Computed values

Within HISS + transition-state theory with r2SCAN prefactors, H_i defect in amorphous In-Ga-Zn oxide, cation ratio In:Ga:Zn = 1:1:4 (site mean) (remark: a learned potential made the glass; not checked against measurements; only 11 of 24 sites gave a value; in r2SCAN it would probably ionise first at some sites; a larger cell would probably lower r2SCAN's barrier at most sites) is found to have a common logarithm of the jump frequency in s⁻¹, lowest-barrier step from H on a metal to a hydroxyl group, charge -1, 100 °C of -4.0, a common logarithm of the jump frequency in s⁻¹, lowest-barrier step from H on a metal to a hydroxyl group, charge -1, 250 °C of 1.0 and a common logarithm of the jump frequency in s⁻¹, lowest-barrier step from H on a metal to a hydroxyl group, charge -1, 400 °C of 3.8. An ordered alloy with Al on 1 of 4 Ga sites in GaAs (space group F-43m) (neutral Ga3AlAs4 cell of symmetry P-43m, in shear on (111) along [11-2], other stresses relaxed) was studied in PBEsol, where its true shear stress at a shear strain of 21% equals 4.63 GPa, its true shear stress at a shear strain of 24.5% equals 4.88 GPa, its true shear stress at a shear strain of 28% equals 4.99 GPa and its true shear stress at a shear strain of 31.5% equals 4.85 GPa.